the reaction HfNBr* → HfN* + Br* on Hf/N-terminated HfN(100) | rev-vdW-DF2 (remark: the program warned about an electronic state) | TS Hf···Br distance (bond cleavage) 4.14 Å | modulus of the imaginary harmonic frequency of the transition structure on a rigid slab 16 cm^-1 | net adsorbate charge at the transition state from Bader analysis -1.06 e | zero-point energy contribution to the forward activation barrier -0.01 eV